Simulation summary

DFT-r2SCAN predicts that Co3Ni2Pd2 [C2/m] has a DOS(EF) of 0.81 per eV per atom.
DFT-r2SCAN predicts that HfPt9Sn2 [P4/mmm] has a ħω_p of 2.01 eV, a r.m.s. Fermi speed of 2.99 ×10⁵ m/s, a ρ0λ product of 38.9 ×10⁻¹⁶ Ω m², a minimum plasma frequency of 1.74 eV, a largest principal plasma frequency of 2.13 eV and a ρ × λ (best axis) of 34.9 ×10⁻¹⁶ Ω m².
DFT-r2SCAN predicts that BaAu4Si2 [Cmmm] has an optical dielectric constant (real part, 633 nm) of 1.0 and an ε2 at 633 nm of 17.
r2SCAN+rVV10 gives AgCu2SbTe4 [I-42m] an absorptance averaged over the solar spectrum in the opaque limit of 62 %, a visible transmittance T_vis at a film thickness of 10 nm of 33 %, a spectral extent of optical hyperbolicity of 0.00 eV and a mean imaginary part of the interband dielectric function from 800 to 2500 nm of 16.
r2SCAN+rVV10 predicts that FrAmCl6 [R-3m] has a density-of-states mass of conduction electrons of 5.3 m_e, a 300 K effective density of conduction-band states NC of 3e+20 cm⁻³, a separation between the lowest conduction band and the next one of the same spin of 0.04 eV, a mh of 4.6 m_e, a m*_DOS,h of 8.2 m_e and an effective DOS Nv (T = 300 K) of 5.9e+20 cm⁻³.
r2SCAN+rVV10 gives MnN2Br2 [C2/m] a formation enthalpy of -0.7 eV per atom.
r2SCAN+rVV10 gives KSmSe2 [R-3m] an ab-plane hole mass of 0.52 m_e and a hole eff. mass (c direction) of 2.8 m_e.
DFT-r2SCAN predicts that BaPdPtAu3 [P-6m2] has an EFG Vzz (Ba) of 11.6 ×10²¹ V/m², a η of the EFG at Ba of 0.00, an unsigned quadrupole coupling constant (QCC) of Ba of 66.4 MHz, a highest-frequency Ba NQR line of 33.2 MHz, an EFG Vzz (Pd) of -6.81 ×10²¹ V/m² and a η of the EFG at Pd of 0.00.